DFT results

L10 NiCu (P4/mmm), -0.5% uniaxial strain along [110] / DFT-PBEsol / average Fermi velocity 2.847 10⁵ m/s / energy relative to the unstrained structure 0.065 meV per atom / σ_uniaxial (tensile > 0) -0.501 GPa
NaBiNb2O6 (P4/mmm), under 10 GPa / DFT-PBE / a-axis length 3.954 Å / c-axis length 7.993 Å / ρ 6.827 g/cc / average nearest-neighbour interatomic distance 2.137 Å / average of the 12 shortest interatomic distances from the Bi site 2.815 Å
cubic perovskite PbHfO3 / DFT-PBE / E_form -2.6 eV atom⁻¹
orthorhombic CaBr2 / PBEsol0 / calculated VBM–CBM gap 6.6 eV
TaSF2 (P4/mmm), ε_biax = -1% in the (001) plane / DFT (r2SCAN) / density of electronic states g(E) within roughly 0.2 eV on either side of the Fermi level 0.431 states/eV per atom / average Fermi velocity 5.323 10⁵ m/s
Sc3Ti2N3O4 (I-4m2) / SCAN / harmonic average of the effective mass of holes over crystal directions 0.425 m_e
Fe2PCl, free-standing 2D crystal, uniaxial Δa/a0 = +1% at fixed transverse dimensions, with a the shortest lattice vector / DFT-PBEsol / total magnetic moment per atom 1.1 μ_B/atom
CdZn4S4Se (R3m), [1-100]–[0001] shear strain: +2.25% / DFT-PBE / average nearest-neighbour interatomic distance 2.395 Å / smallest first-neighbour distance of zinc 2.357 Å / distance from Zn to its farthest first-shell neighbor 2.473 Å
SbB7P8 (Pmm2) / PBE+D3(BJ) / density of electronic states g(E) within roughly 0.4 eV on either side of the Fermi level 0.226 states/eV per atom
TiGeSi (F222) / r2SCAN+rVV10 / E_form -0.5 eV atom⁻¹
InAl5As6 (Pmm2) / SevenNet-0 (machine-learned potential) / average volume per atom 24 Å^3/atom
hexagonal CrSi2, -1.2% [0001] uniaxial strain / DFT-PBE / electron effective mass 0.88 m_e; vs expt.: unstrained CrSi2 (C40, P6222): electron mass = 12 m_e (density-of-states)
PdCoNi6 (R-3m), under 10 GPa / EAM (force field) / average volume per atom 11 Å^3/atom
HfGe4SiN8 (C2/m), -2.25% strain along the [001] axis, no transverse cell relaxation / DFT-PBEsol / calculated VBM–CBM gap 0.9 eV
GeBiSbTe4 (I-4m2) / DFT (LDA) / E_form 0.0 eV atom⁻¹
Ni3SeO6 (P21/c) / DFT (r2SCAN) / calculated band gap on the k-point mesh, which may exceed the true gap (0 if below 0.1 eV) 1.20 eV
HfSn3O8 (Pmmm) / DFT (LDA) / calculated direct gap Eg,dir 1.223 eV
Pb3S2Se (P-3m1) / DFT-PBEsol / lowest zone-center optical phonon frequency (negative if imaginary) 46.40 1/cm
GeWO5 (Pm) / MACE-MPA-0 (machine-learned potential) (remark: without LO-TO splitting) / highest optical phonon frequency at Γ 863 1/cm
B6P5N (Cm), [100]–[010] shear strain: +3% / DFT-PBEsol / calculated direct gap Eg,dir 1.641 eV
wurtzite MgS (P63mc) / GW (G₀W₀@PBE) / calculated VBM–CBM gap 5.1 eV
YSc4AlN6 (P4mm) / DFT-PBE (remark: doubtful: it includes the strain energy of another functional's geometry) / E_form -1.7 eV atom⁻¹
HfMoCO (P3m1) / PET-OMAD-S (machine-learned potential) / C44 49.79 GPa / Hill-averaged Poisson ratio 0.335 / vL (polycrystal) 5.654 km s⁻¹ / transverse elastic wave velocity in the polycrystal 2.819 km s⁻¹ / Debye characteristic temperature from elastic data 421.6 K
GeSi3 (Cm), -0.5% uniaxial strain along [100] / GFN1-xTB (tight binding) / harmonic average of the effective mass of holes over crystal directions 0.271 m_e / energy relative to the unstrained structure 0.194 meV per atom / σ_uniaxial (tensile > 0) -0.558 GPa